We ran HSE06+D3 on a sheet of ZrGeSeTe3 (space group Cmc21) (2 layers) and found that its energy of cleavage is 0.26 J/m2.